First-principles data

r²SCAN+rVV10 predicts that a surface F atom (bonded to Si of the adsorbate; 1.3 Å above the adsorbate-free surface's top heavy atom) beside reacted SiH2I2 (split into FH2ISi (with F from the slab, with no bond to the surface) and I (on Ti)) on fluorine-terminated anatase TiO2(101) (5.2 terminal F/nm², 5.2 bridging F/nm²) (adsorption density 0.86 nm⁻²) (remark: other products may be lower) has a d(F–Si_ads) of 1.59 angstrom.